hydroxylated α-Al2O3(0001), with 15.3 bridging OH per nm², ordered monolayer of the silanetriol C12H28O3Si (O-H* + R-Si(OH)3 → O-Si(OH)2R* + H2O, R = dodecyl), 3.41 molecules per nm², 2 per cell | r²SCAN+rVV10 on rev-vdW-DF2 geometries (remark: this kind of calculation missed its lab check; such changes were mostly too negative; the silanes aren't cross-linked) | change in work function after coating, taken as the vacuum-level step with band bending neglected: 1.38 eV
adsorbate-free Cu(111) surface, ordered monolayer of the phosphonic acid C2H7O3P (R-PO(OH)2 → RPO3H* + ½ H2, R = ethyl), surface density 5.21 molecules per nm², 2 in each cell | optB88-vdW on rev-vdW-DF2 geometries (remark: this kind of calculation missed its lab check; such changes were mostly too negative; noisy by about 0.05 eV) | change in work function after coating (Δφ): -1.18 eV
(001) face of bare monoclinic HfO2, ordered monolayer of the phosphonic acid C11H25O3P (R-PO(OH)2 → RPO3H* + H*, R = undecyl, H* on a surface anion), surface density 3.79 molecules per nm², 1 in each cell | optB88-vdW on rev-vdW-DF2 geometries (remark: this kind of calculation missed its lab check; such changes were mostly too negative; includes a rearrangement of the surface) | change in work function after coating, taken as the vacuum-level step with band bending neglected: -1.50 eV
adsorbate-free Ru(0001) surface, ordered monolayer of the thiol C11H22S (R-SH → RS* + ½ H2, R = undec-10-enyl), surface density 5.29 molecules per nm², 1 in each cell | BEEF-vdW on rev-vdW-DF2 geometries (remark: this kind of calculation missed its lab check; such changes were mostly too negative) | change in work function after coating (Δφ): -1.86 eV
adsorbate-free W(110) surface, ordered monolayer of the thiol C2H6S (R-SH → RS* + ½ H2, R = ethyl), surface density 4.04 molecules per nm², 2 in each cell | r²SCAN+rVV10 on rev-vdW-DF2 geometries (remark: this kind of calculation missed its lab check; such changes were mostly too negative) | change in work function after coating (Δφ): -2.22 eV
adsorbate-free Mo(110) surface, ordered monolayer of the thiol C12H26S (R-SH → RS* + ½ H2, R = dodecyl), surface density 4.77 molecules per nm², 1 in each cell | r²SCAN+rVV10 on rev-vdW-DF2 geometries (remark: this kind of calculation missed its lab check; such changes were mostly too negative) | change in work function after coating (Δφ): -2.12 eV